Calculated properties

a C vacancy near the interface of nitrided SiO2 on the polar faces of 4H-SiC, 5.8 Å into the 4H-SiC from interface 2, the C face, (000-1), of 4H-SiC against nitrided SiO2, at a site bonded to 4 Si by HSE06 (remark: one site in one model; a metastable level; this method missed its lab check; includes rebonding) → optical transition level for charge -1 → -2 above E_V of 4H-SiC 3.43 eV, Franck-Condon shift in the final state of the -1 → -2 charge transition 0.68 eV, optical transition level for charge -2 → -1 above E_V of 4H-SiC 2.16 eV, Franck-Condon shift in the final state of the -2 → -1 charge transition 0.59 eV, mass-weighted atomic displacement on charge capture or emission, ΔQ (-1/-2) 3.1 amu^½ Å